DFT results

## ordered ZnS0.4Se0.4Te0.2 (space group R3m, No. 160)
PBEsol results
energy of formation: -0.64 eV per atom

## Co4AlIn2Ge (space group Pmmm), +1.5% biaxial strain in the (001) plane
GAM results
density of states within about 0.2 eV of the Fermi level: 0.685 states/eV per atom
spin polarisation near the Fermi level: -20.92 %
largest spin moment on one atom: 0.771 μB
energy relative to the unstrained cell: 5.359 meV/atom
mean in-plane stress, positive in tension: 4.322 GPa